With a collision-limit estimate on CCSD(T)//PBE0-D3(BJ), we obtain for the gas-phase reaction Ba(acnac)2 → Ba(acnac) + acnac (acnac: 4-methylamino-3-penten-2-onato) (remark: not checked against measurements) a log10 of an upper bound on the high-pressure rate constant in s⁻¹ (200 °C) of -26.0, a log10 of an upper bound on the high-pressure rate constant in s⁻¹ (300 °C) of -17.9 and a log10 of an upper bound on the high-pressure rate constant in s⁻¹ (400 °C) of -12.2.
With a collision-limit estimate on r2SCAN-D4//PBE0-D3(BJ), we obtain for the gas-phase reaction Zr(MeCp)Br3 → Zr(MeCp)Br2 + Br (remark: not checked against measurements) a log10 of an upper bound on the high-pressure rate constant in s⁻¹ (200 °C) of -26.2, a log10 of an upper bound on the high-pressure rate constant in s⁻¹ (300 °C) of -18.6 and a log10 of an upper bound on the high-pressure rate constant in s⁻¹ (400 °C) of -13.2.
Calculations on the gas-phase reaction SiMe3(hfac) → SiMe3 + hfac (hfac: hexafluoroacetylacetonato) with a collision-limit estimate on ωB97M(2)//PBE0-D3(BJ) (remark: not checked against measurements) yield a log10 of an upper bound on the high-pressure rate constant in s⁻¹ (200 °C) of -29.7, a log10 of an upper bound on the high-pressure rate constant in s⁻¹ (300 °C) of -20.9 and a log10 of an upper bound on the high-pressure rate constant in s⁻¹ (400 °C) of -14.8.
With a collision-limit estimate on ωB97M-V//PBE0-D3(BJ), we obtain for the gas-phase reaction Cr(CO)5 → Cr(CO)4 + CO (remark: not checked against measurements) a log10 of an upper bound on the high-pressure rate constant in s⁻¹ (200 °C) of 1.7, a log10 of an upper bound on the high-pressure rate constant in s⁻¹ (300 °C) of 4.6 and a log10 of an upper bound on the high-pressure rate constant in s⁻¹ (400 °C) of 6.6.
Calculations on the gas-phase reaction In(OEt)3 → In(OEt)2 + OEt with a collision-limit estimate on ωB97M(2)//PBE0-D3(BJ) (remark: not checked against measurements) yield a log10 of an upper bound on the high-pressure rate constant in s⁻¹ (200 °C) of -12.6, a log10 of an upper bound on the high-pressure rate constant in s⁻¹ (300 °C) of -6.9 and a log10 of an upper bound on the high-pressure rate constant in s⁻¹ (400 °C) of -2.8.
With a collision-limit estimate on PBE0-D3(BJ), we obtain for the gas-phase reaction AgCl(vtms) → AgCl + SiMe3(vinyl) (vtms: vinyltrimethylsilane) (remark: not checked against measurements) a log10 of an upper bound on the high-pressure rate constant in s⁻¹ (200 °C) of 3.6, a log10 of an upper bound on the high-pressure rate constant in s⁻¹ (300 °C) of 6.1 and a log10 of an upper bound on the high-pressure rate constant in s⁻¹ (400 °C) of 7.9.
Calculations on the gas-phase reaction GaMe3(NMe3) → GaMe3 + NMe3 with a collision-limit estimate on r2SCAN-D4//PBE0-D3(BJ) (remark: not checked against measurements) yield a log10 of an upper bound on the high-pressure rate constant in s⁻¹ (200 °C) of 9.4, a log10 of an upper bound on the high-pressure rate constant in s⁻¹ (300 °C) of 10.9 and a log10 of an upper bound on the high-pressure rate constant in s⁻¹ (400 °C) of 11.9.
Calculations on the gas-phase reaction B(nBu)Cl2 → BCl2 + nBu with a collision-limit estimate on ωB97M(2)//PBE0-D3(BJ) (remark: not checked against measurements) yield a log10 of an upper bound on the high-pressure rate constant in s⁻¹ (200 °C) of -28.5, a log10 of an upper bound on the high-pressure rate constant in s⁻¹ (300 °C) of -20.0 and a log10 of an upper bound on the high-pressure rate constant in s⁻¹ (400 °C) of -14.0.
With a collision-limit estimate on r2SCAN-D4//PBE0-D3(BJ), we obtain for the gas-phase reaction GaMe2(NMe2) → GaMe(NMe2) + Me (remark: not checked against measurements) a log10 of an upper bound on the high-pressure rate constant in s⁻¹ (200 °C) of -14.2, a log10 of an upper bound on the high-pressure rate constant in s⁻¹ (300 °C) of -8.5 and a log10 of an upper bound on the high-pressure rate constant in s⁻¹ (400 °C) of -4.5.
Calculations on the gas-phase reaction Cu(iPrCp) → Cu + iPrCp with a collision-limit estimate on PBE0-D3(BJ) (remark: not checked against measurements) yield a log10 of an upper bound on the high-pressure rate constant in s⁻¹ (200 °C) of -4.9, a log10 of an upper bound on the high-pressure rate constant in s⁻¹ (300 °C) of -1.1 and a log10 of an upper bound on the high-pressure rate constant in s⁻¹ (400 °C) of 1.6.
With a collision-limit estimate on r2SCAN-D4//PBE0-D3(BJ), we obtain for the gas-phase reaction SbH3 → SbH2 + H (remark: not checked against measurements) a log10 of an upper bound on the high-pressure rate constant in s⁻¹ (200 °C) of -13.1, a log10 of an upper bound on the high-pressure rate constant in s⁻¹ (300 °C) of -7.9 and a log10 of an upper bound on the high-pressure rate constant in s⁻¹ (400 °C) of -4.2.
Calculations on the gas-phase reaction ZnMe(OEt) → ZnMe + OEt with a collision-limit estimate on PBE0-D3(BJ) (remark: not checked against measurements) yield a log10 of an upper bound on the high-pressure rate constant in s⁻¹ (200 °C) of -19.6, a log10 of an upper bound on the high-pressure rate constant in s⁻¹ (300 °C) of -13.0 and a log10 of an upper bound on the high-pressure rate constant in s⁻¹ (400 °C) of -8.3.
With a collision-limit estimate on ωB97M(2)//PBE0-D3(BJ), we obtain for the gas-phase reaction WF5(NMe2) → WF5 + NMe2 (remark: not checked against measurements) a log10 of an upper bound on the high-pressure rate constant in s⁻¹ (200 °C) of -14.1, a log10 of an upper bound on the high-pressure rate constant in s⁻¹ (300 °C) of -8.2 and a log10 of an upper bound on the high-pressure rate constant in s⁻¹ (400 °C) of -4.0.
Calculations on the gas-phase reaction WF3(OH)3 → WF2(OH)3 + F with a collision-limit estimate on r2SCAN-D4//PBE0-D3(BJ) (remark: not checked against measurements) yield a log10 of an upper bound on the high-pressure rate constant in s⁻¹ (200 °C) of -36.0, a log10 of an upper bound on the high-pressure rate constant in s⁻¹ (300 °C) of -26.6 and a log10 of an upper bound on the high-pressure rate constant in s⁻¹ (400 °C) of -20.1.
Calculations on the gas-phase reaction Zn(NHMe)2 → Zn(NHMe) + NHMe with a collision-limit estimate on ωB97M-V//PBE0-D3(BJ) (remark: not checked against measurements) yield a log10 of an upper bound on the high-pressure rate constant in s⁻¹ (200 °C) of -15.9, a log10 of an upper bound on the high-pressure rate constant in s⁻¹ (300 °C) of -9.8 and a log10 of an upper bound on the high-pressure rate constant in s⁻¹ (400 °C) of -5.4.
Calculations on the gas-phase reaction CuCp(C2Me2) → CuCp + butyne (C2Me2: 2-butyne, butyne: 2-butyne) with a collision-limit estimate on CCSD(T)//PBE0-D3(BJ) (remark: not checked against measurements) yield a log10 of an upper bound on the high-pressure rate constant in s⁻¹ (200 °C) of -3.4, a log10 of an upper bound on the high-pressure rate constant in s⁻¹ (300 °C) of 0.2 and a log10 of an upper bound on the high-pressure rate constant in s⁻¹ (400 °C) of 2.7.
Calculations on the gas-phase reaction [AlMe2I]2 → 2 AlMe2I with a collision-limit estimate on PBE0-D3(BJ) (remark: not checked against measurements) yield a log10 of an upper bound on the high-pressure rate constant in s⁻¹ (200 °C) of 6.0, a log10 of an upper bound on the high-pressure rate constant in s⁻¹ (300 °C) of 8.3 and a log10 of an upper bound on the high-pressure rate constant in s⁻¹ (400 °C) of 9.9.
Calculations on the gas-phase reaction [AlMe2(OMe)]2 → 2 AlMe2(OMe) with a collision-limit estimate on ωB97M(2)//PBE0-D3(BJ) (remark: not checked against measurements) yield a log10 of an upper bound on the high-pressure rate constant in s⁻¹ (200 °C) of -6.3, a log10 of an upper bound on the high-pressure rate constant in s⁻¹ (300 °C) of -1.7 and a log10 of an upper bound on the high-pressure rate constant in s⁻¹ (400 °C) of 1.5.
With a collision-limit estimate on r2SCAN-D4//PBE0-D3(BJ), we obtain for the gas-phase reaction Ni(CO)3(OH2) → Ni(CO)3 + H2O (remark: not checked against measurements) a log10 of an upper bound on the high-pressure rate constant in s⁻¹ (200 °C) of 12.1 and a log10 of an upper bound on the high-pressure rate constant in s⁻¹ (300 °C) of 12.8.
With a collision-limit estimate on ωB97M(2)//PBE0-D3(BJ), we obtain for the gas-phase reaction Bi(hmds)3 → Bi(hmds)2 + hmds (hmds: bis(trimethylsilyl)amido) (remark: not checked against measurements) a log10 of an upper bound on the high-pressure rate constant in s⁻¹ (200 °C) of -1.9, a log10 of an upper bound on the high-pressure rate constant in s⁻¹ (300 °C) of 2.7 and a log10 of an upper bound on the high-pressure rate constant in s⁻¹ (400 °C) of 5.8.
With a collision-limit estimate on r2SCAN-D4//PBE0-D3(BJ), we obtain for the gas-phase reaction TiCl3(NEtMe) → TiCl2(NEtMe) + Cl (remark: not checked against measurements) a log10 of an upper bound on the high-pressure rate constant in s⁻¹ (200 °C) of -30.0, a log10 of an upper bound on the high-pressure rate constant in s⁻¹ (300 °C) of -21.8 and a log10 of an upper bound on the high-pressure rate constant in s⁻¹ (400 °C) of -16.0.
Calculations on the gas-phase reaction GaH2(NiPr2) → GaH2 + NiPr2 with a collision-limit estimate on ωB97M(2)//PBE0-D3(BJ) (remark: not checked against measurements) yield a log10 of an upper bound on the high-pressure rate constant in s⁻¹ (200 °C) of -18.3, a log10 of an upper bound on the high-pressure rate constant in s⁻¹ (300 °C) of -11.8 and a log10 of an upper bound on the high-pressure rate constant in s⁻¹ (400 °C) of -7.3.
With a collision-limit estimate on CCSD(T)//PBE0-D3(BJ), we obtain for the gas-phase reaction NbCl5(NMe3) → NbCl5 + NMe3 (remark: not checked against measurements) a log10 of an upper bound on the high-pressure rate constant in s⁻¹ (200 °C) of 8.1, a log10 of an upper bound on the high-pressure rate constant in s⁻¹ (300 °C) of 10.0 and a log10 of an upper bound on the high-pressure rate constant in s⁻¹ (400 °C) of 11.3.
Calculations on the gas-phase reaction Ir(iPr-amd)3 → Ir(iPr-amd)2 + iPr-amd (iPr-amd: N,N'-diisopropylacetamidinato) with a collision-limit estimate on PBE0-D3(BJ) (remark: not checked against measurements) yield a log10 of an upper bound on the high-pressure rate constant in s⁻¹ (200 °C) of -9.1, a log10 of an upper bound on the high-pressure rate constant in s⁻¹ (300 °C) of -3.5 and a log10 of an upper bound on the high-pressure rate constant in s⁻¹ (400 °C) of 0.5.